DFT results

According to HSE06-D3(BJ)//r2SCAN+rVV10, the reaction O-H* + O-MoOCl3* → (O)2MoOCl2* + HCl (later ligand exchange; following O-H* + MoOCl4 → O-MoOCl3* + HCl; the grafted Mo is bonded to one O and one OH of the surface) on amorphous SiO2 with 4.1 OH per nm² (1.45 nm² cell) (remark: r2SCAN+rVV10 missed its lab check on barriers; one patch of a glass that a learned potential made) has a ΔE‡ of 1.10 eV and a reverse reaction barrier relative to the adsorbed product state of 0.79 eV.

At the RPBE on rescaled r2SCAN geometries level, a free-standing 1.34 nm diameter [110] nanowire of NiSi2 (Fm-3m) (41 atoms per repeat, as Ni14Si27, 300 K, current along the wire) (remark: not checked against measurements) shows a Sharvin conductance at a Fermi-level offset of -0.2 eV of 8.84 G₀, a Sharvin conductance at a Fermi-level offset of -0.1 eV of 7.28 G₀, a Sharvin conductance at a Fermi-level offset of +0.1 eV of 9.18 G₀ and a Sharvin conductance at a Fermi-level offset of +0.2 eV of 10.5 G₀.

At the PBEsol ΔSCF on r2SCAN+rVV10 geometries level, a surface Zn atom (bonded to 3 O, and to Cl of the adsorbate; 1.8 Å below the adsorbate-free surface's top heavy atom) beside intact adsorbed SiH2Cl2 on clean amorphous InGaZnO4 surface (at a coverage of 0.86/nm²) (remark: its lab check passed, but had no case like this; one small patch, and a learned potential made the glass; at best metastable, as a reacted form is lower) shows a Zn 2p3/2 binding energy shift relative to the substrate peak of 0.68 eV.

At the r2SCAN meta-GGA level, an oxygen–selenium defect pair (O_i–Se_Si) in Si (charge +2, Cs symmetry, local vibrational mode: the highest of 2, an asymmetric Si-O-Si stretch) shows a harm. freq. of 1125 1/cm, a vibrational wavenumber in the harmonic approximation using a cell with 64 sites and a single k point of 1138 1/cm, a ¹⁸O-labelled mode wavenumber in the harmonic approximation (label replacing the ¹⁶O of the defect) of 1074 1/cm and a harmonic wavenumber for ²⁸Si → ³⁰Si substitution at a site 1.59 Å from the O atom of the defect of 1119 1/cm.

According to optB88-vdW//rev-vdW-DF2, the reaction CH3C(CH2)NC(CH3)NC(CH2)CH3* → CH3C(CH2)NC(CH3)NCCH3* + CH2* on Ni-terminated δ-Ni2Si(100) (axes b < a < c) (remark: the same calculation in rev-vdW-DF2 missed its lab check) has an energy barrier for the surface reaction from the adsorbed initial state of 1.63 eV.

According to ωB97M-V//ωB97X-D3(BJ), the gas-phase dissociative electron attachment e⁻ + SiCl4(PMe3) → SiCl3(PMe3)⁻ (as loosely held pieces) + Cl (remark: not checked against measurements) has a thermodynamic threshold (T = 0 K) of 1.54 eV.

According to PBEsol on rescaled r2SCAN geometries, a free-standing (100) nanofilm (thickness 0.72 nm) of Cu (Fm-3m, No. 225) (4 atomic layers thick, top surface covered by an ordered oxygen overlayer at 7.8 atoms nm⁻²) (remark: this method missed its lab check on elements' work functions) has an average work function of the top and bottom surfaces of 4.78 eV.

At the DD-PBE0 level, one F atom replacing one O atom in amorphous In-Ga-Zn oxide (In:Ga:Zn atomic ratio 5:1:6) (on O site, pre-defect bond distances to Ga/In/In = 1.82/2.15/2.16 Å) (remark: a learned potential made the glass; not checked against measurements; one site in one model; may include the glass's own relaxation) shows a (−/+) thermodynamic transition level below the conduction band edge of -1.07 eV.

According to HSE06 on r2SCAN geometries, an O atom (bonded to 1 Ga and 2 Zn; 3.32 Å from the defect) at an O vacancy (charge 0; the missing O was bonded to 3 Ga; nearest metals Ga at 1.4 Å, Ga at 1.6 Å, Ga at 2.3 Å, Ga at 3.4 Å and Zn at 3.4 Å) in amorphous Ga-Zn-O with Ga:Zn = 2:1 (remark: such values missed their lab check; a learned potential made the glass; the sign means little, as η is near 1) has a ¹⁷O quadrupolar coupling constant C_Q of -4.12 MHz.

At the r2SCAN+rVV10 level, a Pca2_1 Hf0.5Zr0.5O2(111) ferroelectric capacitor with Ni(111) electrodes under short-circuit boundary conditions (6 cation planes in the ordered alloy film, lattice mismatch taken up by straining the fcc nickel, sharp-interface monodomain model, polarization relative to the cubic fluorite parent) (remark: this method missed its lab check; includes any change in the interface's bonding) shows a switching-induced shift of the electron injection barrier (P away from minus toward the electrode) of -0.10 eV, an n-type Schottky barrier shift for P away from the electrode relative to P toward it, rescaled to a thick ferroelectric layer of -0.10 eV and a λ_eff of -0.014 Å.

At the rev-vdW-DF2 level, the reaction Mo((CH3)3CN)* → Mo(CH3C(CH2)(CH3)N)* + H* on Mo/Si-terminated tetragonal MoSi2(110) (remark: this method missed its lab check; the barrier may be too low, as DFT didn't follow the whole path) shows an energy barrier for the surface reaction from the adsorbed initial state of 1.25 eV.

According to optB88-vdW//rev-vdW-DF2, CHCHCHCHCC* on Mo(110) (remark: the same calculation in rev-vdW-DF2 missed its lab check) has an E_form using CH4 gas and H2 gas as references of 4.55 eV.

At the DFT (PBEsol) level, the polar Pca2₁ phase of HfO2 with 12.5 cat.% Sc and compensating vacancies on 3.12% of O sites ((001) film, -2% biaxial strain, Hf28Sc4O62 SQS cell, single domain, axis 1 = long axis, axis 3 ∥ P (fluorite reference)) (remark: not checked against measurements) shows a d33,f (clamped film, out-of-plane) of -1.23 pm/V.

According to r2SCAN+rVV10, wurtzite Al0.83Sc0.17N doped with 50% Ga on the cation sites (zero stress, one Ga24Al16Sc8N48 special quasirandom structure (SQS), single-domain) (remark: not checked against measurements) has a C11 of 331 GPa, a C12 of 142 GPa, a C13 of 119 GPa, a C33 of 309 GPa and a C44 of 93 GPa.

At the harmonic transition-state theory on r2SCAN+rVV10//rev-vdW-DF2 level, the surface reaction Al(C2H5)3(ads) + RhF6(ads) → Al(C2H5)3F(ads) + RhF5(ads) on Al/Rh-terminated RhAl(110) (remark: the same calculation in rev-vdW-DF2 missed its lab check on barriers; a bond is so stretched that an adsorbate may be little more than its pieces; the saddle is mainly another motion than the bond's breaking; further bonds break past the saddle) shows a log10 of the backward rate constant in site⁻¹ s⁻¹ at 300 °C and unit coverages of -23.5.

According to r2SCAN+rVV10, Sc-doped m-Hf0.5Zr0.5O2 (P21/c), 6.25 cat% Sc, with 1.56% compensating O vacancies (fully relaxed Hf15Zr15Sc2O63 supercell, one special quasi-random structure) has an effective CN of O of 3.4 and a mean bond distance of O to its bonded neighbours of 2.132 Å.

At the r2SCAN meta-GGA level, an In atom (neighbours O at 2.08, 2.14, 2.15, 2.16, 2.19 and 2.54 Å; nearest metal In at 3.07 Å; 5.44 Å from the defect) at an O vacancy (charge +1; the missing O was bonded to 4 In; nearest metals In at 2.0 Å, In at 2.3 Å, In at 2.4 Å, In at 2.8 Å and Zn at 3.7 Å) in amorphous In-Zn-O with In:Zn = 2:1 (remark: a learned potential made the glass; the structure isn't a minimum in HSE06; it may ionize in a larger cell; this form is never the stable one in HSE06) shows a Ns↑ − Ns↓ in the atom's PAW sphere of 0.002 electrons, a p component of the local spin magnetization in the PAW sphere of 0.001 electrons and an atomic d spin population ρd within the PAW radius of 0.001 electrons.

According to HSE06 ΔSCF on r2SCAN+rVV10 geometries, a surface Hf atom (bonded to 5 O, and to O of the adsorbate; 0.8 Å below the adsorbate-free surface's top heavy atom) beside intact adsorbed MeOH on clean m-HfO2(001) (at a coverage of 0.95/nm²) (remark: its lab check passed, but had no case like this; the surface is metastable, as it has a lower form; at best metastable, as a reacted form is lower; less sure for a transition metal in a compound) has a Hf 4f7/2 binding energy shift relative to the substrate peak of 0.13 eV.

At the r2SCAN+rVV10//rev-vdW-DF2 level, the reaction MoO2(NH)Br* + H* → MoO2(NH)* + HBr* on Mo/N-terminated β-Mo2N(001) (remark: the same calculation in rev-vdW-DF2 missed its lab check; the program warned about an electronic state; only an estimate, as no saddle converged) shows an ETS − EIS, with the reactants adsorbed separately as the initial state of 3.03 eV.

According to transition-state theory on optB88-vdW//r2SCAN+rVV10, the reaction [C6H4N3]* + Ru(EtCp)2 → EtCp* + [C6H4N3]Ru(EtCp)* (Ru(EtCp)2 = bis(ethylcyclopentadienyl)ruthenium) at a full inhibitor layer of benzotriazole (bound by benzotriazole → C6H4N3* + ½ H2; 5.0 per nm²) on TiN (100), bare (1.78 nm² supercell, gas pressure 10 Pa) (remark: not checked against measurements; a surface atom is drawn up, over an unknown barrier; from a constrained structure, not a true saddle; its electronic state is in doubt; the final products' energy is unknown; with estimated vibrations) has a log10 of the net turnover frequency in s⁻¹ at 150 °C, neglecting competing reactions of -141.4, a log10 of the net turnover frequency in s⁻¹ at 250 °C, neglecting competing reactions of -114.6 and a log10 of the net turnover frequency in s⁻¹ at 350 °C, neglecting competing reactions of -96.3.

At the HSE06 on r2SCAN geometries level, an In atom (bonded to 5 O at 2.05 to 2.19 Å) in amorphous InGaZnO_x (In/Ga/Zn molar ratio 4/2/3) (quenched structure 6, no defects) (remark: such values missed their lab check, which had only other elements; a learned potential made the glass) shows a ¹¹⁵In quadrupole coupling C_Q (eQV_zz/h) of 242 MHz.

At the ωB97X-D3(BJ) level, the vapor-phase ligand metathesis of TaF5 with SiH2Cl2 giving TaClF4 and SiH2ClF shows a ΔS_rxn at 298 K and 1 bar of 12.6 J/(mol K) and a zero-point energy correction to the reaction enthalpy of 0.8 kJ mol⁻¹.

According to harmonic transition-state theory on rev-vdW-DF2, the loss of one O atom from adsorbed RhO(CH2CHCHCH2) to the Rh(111) surface, leaving Rh(CH2CHCHCH2)* and O* (remark: this method missed its lab check on barriers; the saddle has no imaginary mode on a rigid slab; DFT didn't follow the whole path) has a log10 k_fwd (s⁻¹) at 200 °C of 12.4, a log10 k_fwd (s⁻¹) at 300 °C of 12.4, a log10 k_fwd (s⁻¹) at 400 °C of 12.5 and a log10 of the backward rate constant in site⁻¹ s⁻¹ at 300 °C and unit coverages of 11.0.

At the ωB97X-D3(BJ) level, the post-reactive complex for MoCl5 + AlI3 → MoCl4I + AlClI2 (ligand exchange, gas phase) (spin multiplicity 2) shows a r(Mo–Cl) of the scissile bond of 2.58 Å, a Mo-Cl Mayer bond order (bond broken by the reaction) of 0.54, a r(Al–I) of the scissile bond of 5.44 Å, an Al-I Mayer bond order (bond broken by the reaction) of 0.00, a Mo-I internuclear distance for the bond formed in going from reactants to products of 2.54 Å and a Mo–I Mayer BO (bond made in the reaction) of 1.39.